Simulation summary

## a shorted capacitor of polar (Pca21) Hf0.5Zr0.5O2 (001) between Ti-ended TiN(111) electrodes, 8 cation planes thick, ordered alloy, rock-salt TiN strained to fit the film, abrupt single-domain model, polarization counted from cubic fluorite, with Hf in place of all the outermost cations at its top interface, polarized away from the top interface
LDA on r2SCAN+rVV10 geometries results
remark: the same calculation in HSE06 missed its lab check; the film became distorted at an interface
φBn at the interface where P points from the electrode into the film: 0.67 eV
EC − EF at the interface that the polarisation points towards: 0.31 eV
hole injection barrier at the electrode from which the polarization points away: 3.29 eV
hole SBH at the interface on the head side of the polarization vector: 3.65 eV